Computed values

AgAlO2 in P63/mmc was studied in BEEF-vdW, where its formation energy equals -2.02 eV atom⁻¹.